compound; space group; system; method; remark; result
2H-NbS2; P63/mmc; Sb substituting for Nb, 1 in 8; rVV10; -; substitution energy E_sub 4.2 eV
trigonal Ta3Mn7FeAl; P3m1, trigonal; neutral vacant Ta site (VTa) (next to 3 Al, 3 Fe, 9 Mn and 1 Ta), 36-atom supercell; r2SCAN; -; "average outward breathing displacement of the defect's nearest neighbours 0.001 Å; maximum host-atom displacement Δr_max 0.078 Å"
CoPd2Al3; P4/mmm; -; r2SCAN; -; heat of formation -0.8 eV atom⁻¹
monoclinic ordered Ta0.25Nb0.75P; Cm, monoclinic; Zr on the Ta site (ZrTa) (site 2 of 2), 1-in-4 replacement; HSE06; doubtful: the average over energy may be far from the value at the Fermi level itself, and can even change the other way; near-Fermi-level density of states (DOS, window half-width ≈ 0.4 eV) 0.208 states/eV per atom
Ga3N2P; Imm2; Si substituting for P, 1 in 5; BEEF-vdW; -; "computed largest gap near E_F 1.082 eV; computed E_LUMO − E_HOMO 0.000 eV"
SnGe4S2Te3; Cm; neutral Te vacancy (site 2 of 3), 30-atom cell; PBEsol; -; computed E_LUMO − E_HOMO 0.000 eV
tetragonal Ru2CuAl3; P4/nmm, tetragonal; (100) slab, slab thickness = 8.5 Å; SevenNet-l3i5 (machine-learned potential); -; γ_surf 1.8 J/m²
orthorhombic Ca3Ga2Ge2; Immm, orthorhombic; neutral Ga self-interstitial (Ga_i), 35-atom supercell, referenced to the pure elements; PET-MAD-S 1.6 (machine-learned potential); -; ΔE_f 1.8 eV
triclinic Cu6As2PS7; P1, triclinic; pair in the close arrangement; r2SCAN; -; minimum P–P separation 3.473 Å
Ga2SiS; I-42d; -; PET-OMat-S (machine-learned potential); -; bulk modulus B 60 GPa
Cr2TeO6; P42/mnm; (001) surface, 9.1 Å film; r2SCAN; -; CBM depth below vacuum 5.8 eV
orthorhombic Ti3Ta; Imm2, orthorhombic; (100) slab, slab thickness = 8.4 Å; PET-OMAD-S (machine-learned potential); -; γ_surf 2.1 J/m²
BaPdSe2; Cmcm; -; PET-OMat-S+D3(BJ) (machine-learned potential); -; "modulus of rigidity (Hill average) 17.60 GPa; Young's modulus (Voigt–Reuss–Hill average) 46.03 GPa; frequency of the highest optical mode at Γ in the computed cell 260.6 cm^-1; VRH Poisson's ratio 0.308; longitudinal wave velocity of the polycrystalline aggregate 3.252 km/s; polycrystalline shear wave velocity 1.714 km/s"
monoclinic ordered WSe1.25Te0.75; Cm, monoclinic; -; r2SCAN+D3(BJ); -; "lattice parameter along the a axis 27.77 Å; lattice parameter b 3.385 Å; c-axis lattice parameter 5.845 Å; lattice angle β of the conventional cell 101.0 degrees"
monoclinic Y2Zr2O7; C2/m, monoclinic; N on the O site (NO) (4-fold site), 1-in-21 replacement; r2SCAN; -; "net spin magnetisation per cell 1 Bohr magnetons; highest spin magnetic moment among all atomic sites 0.687 Bohr magnetons"
trigonal Zr3Ta2AlC2; P3m1, trigonal; (11-20) slab, slab thickness = 4.7 Å; HISS; -; near-Fermi-level density of states (DOS, window half-width ≈ 0.2 eV) 0.508 states/eV per atom
hexagonal MnCuGa; P-6m2, hexagonal; -; PET-OMat-S (machine-learned potential); -; bulk modulus B 101 GPa
VCo4Ga3; -; film, in (100) orientation,, film thickness ~8 Å, {110}-oriented with respect to the parent cubic axes; PBEsol; -; WF 4.9 eV
cubic Sc3SiC; Pm-3m, cubic; Al on the Si site (AlSi), 1-in-7 replacement; HSE06; -; substitution energy E_sub 0.1 eV
monoclinic Mo3Co2PtAl2; Pm, monoclinic; neutral Al antisite on the Pt site (AlPt), 32-atom supercell; HSE03; -; "near-Fermi-level density of states (DOS, window half-width ≈ 0.4 eV) 0.436 states/eV per atom; spin polarization near the Fermi level 3.84 %; net spin magnetisation per cell 17.25 Bohr magnetons; highest spin magnetic moment among all atomic sites 2.112 Bohr magnetons"
Ti3VC2N2; Cm; -; r2SCAN; -; "lattice parameter along the a axis 9.978 Å; lattice parameter b 2.993 Å; c-axis lattice parameter 5.182 Å"
hexagonal Ti4C2PSe; P-6m2, hexagonal; B on the C site (BC), 1-in-8 replacement; HSE06; -; near-Fermi-level density of states (DOS, window half-width ≈ 0.4 eV) 0.335 states/eV per atom
Ba2Pd4SbS7; Cm; close pair; HSE06; -; "computed largest gap near E_F 0.526 eV; computed E_LUMO − E_HOMO 0.526 eV"
YSc3Te8; C2; -; LDA; doubtful: it includes the strain energy of another functional's geometry; ScTe2–YTe2 mixing energy (Immm endmembers as reference) 9.632 meV atom⁻¹